Computed values

Nb2SeS3 in R-3m
functional: r²SCAN+rVV10
bulk modulus: 45 GPa

PaCuPO in P4/nmm
functional: r2SCAN
protactinium 6d density of states at the Fermi energy per eV per protactinium atom: 0.13
protactinium 5f density of states at the Fermi energy per eV per protactinium atom: 1.61
copper 3d density of states at the Fermi energy per eV per copper atom: 0.036
phosphorus 3p density of states at the Fermi energy per eV per phosphorus atom: 0.055
oxygen 2p density of states at the Fermi energy per eV per oxygen atom: 0.020

K2GdP2S7 in C2
functional: r²SCAN+rVV10
net spin moment: 0.58 μB per atom

BaMn3(P2O7)2 in P21/c
functional: r²SCAN+U
volume dependence of the magnetic moment, ∂ln m/∂ln V: 0.03
bulk modulus: 83.1 GPa

Na₂USiO₆ in P4₂/m
functional: r2SCAN
theoretical minimum vertical gap between the valence and conduction bands: 2.50 eV
theoretical E_g (with SOC): 2.28 eV

Bi2Cu2ScO4Te2 in I4/mmm
functional: r²SCAN+rVV10
cell volume per atom: 17.3 Å3/atom

MgAg6Ga in P4/mmm
functional: r2SCAN
silver 4d density of states at the Fermi energy per eV per silver atom: 0.043
gallium 4s density of states at the Fermi energy per eV per gallium atom: 0.086
gallium 4p density of states at the Fermi energy per eV per gallium atom: 0.55

ThU3S4 in Cmmm
functional: r2SCAN
nearest-neighbour U–S distance: 2.79 Å
nearest-neighbour Th–S distance: 2.84 Å